crystal & space group & case & theory & E_form [eV] \\
\hline
tetragonal Sc₅Se₄S & I4/m & neutral Sc on the Se site, 30-atom host supercell, chemical potentials taken from the elemental phases & GGA-PBEsol & 5.63 \\